DFT results

## TaTiGe in P-62m
r2SCAN+rVV10 results
remark: doubtful: it includes the strain energy of another functional's geometry
formation energy: -0.55 eV/atom

## Cu2Ga2Se3Te in C2
DFT-PBEsol results
formation energy: -0.39 eV/atom

## TiAgAl6 in P4/mmm
optB88-vdW results
remark: doubtful: it includes the strain energy of another functional's geometry
formation energy: -0.12 eV/atom

## Ca4S3Se in Pm-3m
DFT-PBEsol results
formation energy: -2.17 eV/atom

## BaCuSi in P63/mmc
vdW-DF3-opt2 results
formation energy: -0.30 eV/atom

## Ba2Sc2O5 in C2/m
DFT-PBEsol results
formation energy: -3.19 eV/atom

## ZnCdSe2 in P4/mmm
hybrid DFT (HSE06) results
formation energy: -0.54 eV/atom

## In2SSe2 in Cc
PET-OMAD-S (machine-learned potential) results
formation energy: -0.50 eV/atom

## Zr6CdAg in Pm-3
DFT (LDA) results
formation energy: -0.12 eV/atom

## BaAu2Te2 in P-3m1
PET-MAD-S 1.6 (machine-learned potential) results
remark: doubtful: it includes the strain energy of another functional's geometry
formation energy: -0.80 eV/atom

## BaCuAl6 in P4/mmm
SOGGA results
formation energy: -0.17 eV/atom

## LiNa2AgI4 in I-42m
DFT (LDA) results
remark: doubtful: it includes the strain energy of another functional's geometry
formation energy: -1.16 eV/atom

## CsNbO3 in R3m
DFT (LDA) results
formation energy: -2.75 eV/atom

## ScZrP in P4/nmm
rVV10 results
remark: doubtful: it includes the strain energy of another functional's geometry
formation energy: -0.94 eV/atom

## Hf2InN in R3m
LAK results
remark: doubtful: it includes the strain energy of another functional's geometry
formation energy: -1.03 eV/atom

## Nb2N in R-3m
DFT (r2SCAN) results
formation energy: -0.85 eV/atom
lab value: Nb2N (Co2N type): formation enthalpy = -59.4 kcal/mol, or -0.859 eV/atom (298 K)